DFT results

MgCN2 (space group R-3m), Ga substituting for Mg, 12.5% Ga | r²SCAN | lattice parameter along the a axis: 3.264 Å | cell parameter along the c axis: 14.16 Å | avg. dopant–NN distance (6 neighbors): 2.209 Å | per-atom volume change ΔV/V0: 0.221 %